First-principles data

compound & space group & system & theory & remark & ΔE relative to the B1 phase [meV/atom] \\
\hline
hexagonal PbSe & P6$_3$/mmc, no. 194 & - & LDA & doubtful: it includes the strain energy of another functional's geometry & 145.0 \\
wurtzite MgO & P6$_3$mc, no. 186 & - & r2SCAN & - & 113.9 \\
VSe & P63mc & - & PBE & doubtful: it includes the strain energy of another functional's geometry & 59.13 \\
InSb-I & - & - & r2SCAN & - & -199.0 \\
hexagonal ClLi & P6$_3$mc, no. 186 & - & optB86b-vdW & - & 15.56 \\
HfN & P63/mmc & - & r2SCAN & doubtful: it includes the strain energy of another functional's geometry & 17.60 \\
GeSe & F-43m & - & MACE-MPA-0 (machine-learned potential) & doubtful: it includes the strain energy of another functional's geometry & 208.9 \\
LaAs & F-43m & - & LDA & doubtful: it includes the strain energy of another functional's geometry & 595.5 \\
hexagonal NV & P6$_3$/mmc, no. 194 & - & GFN1-xTB (tight binding) & - & -11.45 \\
CsCl-type CsF & Pm-3m, no. 221 & - & PBE+SOC & - & 123.3 \\
hexagonal CdTe & - & - & r2SCAN & - & -166.6 \\
CsCl-type BrK & - & - & PBEsol & - & 47.96 \\
zinc-blende NNb & - & - & r2SCAN & doubtful: it includes the strain energy of another functional's geometry & 242.0 \\
hexagonal AsTe & P6$_3$/mmc, no. 194 & starting from the NiAs-type structure & PET-OMAD-S (machine-learned potential) & - & 119.2 \\
hexagonal SnTe & P6$_3$/mmc, no. 194 & initial structure: wurtzite & MS2 & doubtful: it includes the strain energy of another functional's geometry & 182.3 \\
hexagonal GeS & P6$_3$/mmc, no. 194 & - & RPBE & doubtful: it includes the strain energy of another functional's geometry & 82.68 \\